Computed values

[r2SCAN+U] Ra₂MnThO₆ (space group Fm3̄m): minimum manganese–oxygen bond distance d_min = 1.95 Å, minimum thorium–oxygen bond distance d_min = 2.29 Å, minimum radium–oxygen bond distance d_min = 3.00 Å
[DFT (r2SCAN)] Ca₂SeS (space group P4/mmm): minimum calcium–sulfur bond distance d_min = 2.91 Å, minimum calcium–selenium bond distance d_min = 2.91 Å
[r2SCAN+rVV10] Ba₃CeTiS₆ (space group R3̄c): minimum titanium–sulfur bond distance d_min = 2.53 Å, minimum cerium–sulfur bond distance d_min = 2.83 Å, minimum barium–sulfur bond distance d_min = 3.17 Å
[DFT (r2SCAN)] Nd₃Au₆Sn₅ (space group Pmmn): minimum gold–tin bond distance d_min = 2.66 Å, nearest-neighbour spacing d(Au–Au) = 2.89 Å, minimum neodymium–gold bond distance d_min = 3.25 Å, minimum neodymium–tin bond distance d_min = 3.36 Å